compound  symmetry  case  functional  remark  result
Si2N2O  Cmc21  Co on Si's site, charge 0, spin 5/2, about C1 symmetry, nucleus: Si with 1 O at 1.62 Å and 3 N at 1.71 to 1.73 Å, 2.98 Å from the atom with the most spin  DD-PBE0 on HSE06 geometries  -  Voronoi atomic spin population ρ 0.016 electrons
OH-terminated α-cristobalite SiO2(101) with 4.9 single Si-OH groups per nm²  -  band of the bend of OH bonded to Si (the 2nd highest in wavenumber of 4 such; one mode per cell) at the reacting site after the step O-Ru(C5H5)* + HCOOH → O-Ru(O2CH)* + CpH (earlier: RuCp2 binds at O-H and loses Cp as CpH), A_cell = 1.6 nm²  DFT-PBEsol  such values missed their lab check in r2SCAN+rVV10; the product may have lower forms  band position (harmonic approximation) 1000 1/cm
amorphous In-Ga-Zn oxide (In:Ga:Zn = 3:2:1)  -  O atom (bonded to 2 Ga and 1 Zn; 3.35 Å from the defect) at interstitial H (charge -1; as a hydroxyl; nearest metals Ga at 2.6 Å, In at 2.7 Å, In at 2.8 Å, In at 3.0 Å and In at 3.4 Å)  LAK on r²SCAN geometries  such values missed their lab check; a learned potential made the glass; it may ionize in a larger cell; metals trap two of the electrons, and in HSE06 such forms are almost never as stable as charge +1  C_Q(¹⁷O) 5.50 MHz
GaP  -  P-site vacancy neighboring H in an interstitial position, charge +1, spin 1/2, about Cs symmetry, nucleus: P with 4 Ga at 2.35 to 2.38 Å, 2.37 Å from the atom with the most spin, mean of 2 alike  DD-PBE0 on HSE06 geometries  this charge is never the stable one; the isotropic part lacks core polarization  isotropic ³¹P hyperfine coupling constant 40.9 MHz; ³¹P anisotropic hyperfine coupling constant b (A∥ = a + 2b) 7.42 MHz
polar orthorhombic (Pca21) Hf0.5Zr0.5O2 with Lu on 6.25% of the cation sites and compensating vacancies on 1.56% of the O sites  -  (001) film at 0% biaxial strain, one quasi-random Hf15Zr15Lu2O63 cell, uniform polarization reversal with oxygen crossing the cation planes, through Pbcm  r²SCAN+rVV10  -  average relative displacement of anions and cations on polarization reversal 0.705 angstrom; average dynamical charge per anion along the switching path -2.02 e
baddeleyite (ZrO2)  -  Cl atom occupying an O lattice site neighboring a Mg atom occupying a Zr lattice site, charge -2, spin 1/2, on the O site with 3 Zr at a mean 2.09 Å, about C1 symmetry, nucleus: Mg with 5 O at 1.97 to 2.25 Å and 1 Cl at 2.35 Å, part of the defect, 4.63 Å from the atom with the most spin  r²SCAN on HSE06 geometries  the isotropic part lacks core polarization  ²⁵Mg Fermi contact term a_iso 0.03 MHz; anisotropic ²⁵Mg hyperfine coupling constant b (A∥ = a + 2b) -0.02 MHz
amorphous InGaZnO_x (In/Ga/Zn molar ratio 2/1/3)  -  hydroxyl's O at interstitial H (charge -1; with two electrons trapped on metals)  HSE06 ΔSCF on r²SCAN geometries  a learned potential made the glass; without the cell's charged background, about 0.2 eV higher per unit of positive charge; most sites may ionize in a larger cell; some sites aren't minima in HSE06; most sites include a lasting rearrangement of the glass; most sites are probably less stable than at charge +1  mean shift in O 1s core-electron binding energy (ΔCEBE) across 29 sites, measured from the oxygen average in the defect-free film 0.93 eV; O 1s chemical shift with respect to the average O 1s binding energy in the defect-free film, lowest of 29 sites -0.12 eV; maximum ΔE_B(O 1s) over 29 sites, referenced to the mean for O in the defect-free film 1.90 eV; ΔBE(O 1s) vs. the defect-free film's O mean, avg. of the 5 sites bonded to 2 In + 1 Zn 0.81 eV; ΔBE(O 1s) vs. the defect-free film's O mean, avg. of the 6 sites bonded to 1 In + 2 Zn 1.19 eV; average O 1s binding energy shift of the 4 O atoms coordinated by 3 Zn, with respect to the O average in the defect-free film 0.88 eV
wurtzite AlN  P63mc  Ca on Al's site next to a vacancy of N, charge -1, spin 1/2, about C1 symmetry  r²SCAN on HSE06 geometries  -  sum of Al atomic spin populations 0.60 electrons; sum of Ca atomic spin populations 0.14 electrons; sum of N atomic spin populations 0.26 electrons